Computed values

Crystal; Method; Shortest P-N bond in the coordination sphere of the central atom [Å]; Longest center-to-ligand P-N distance [Å]; IAO charge on the central P [e]; q(P) of the central atom from Bader analysis [e]
gaseous P(NH2)3; PBE0-D3(BJ); 1.693; 1.726; 0.97; 2.11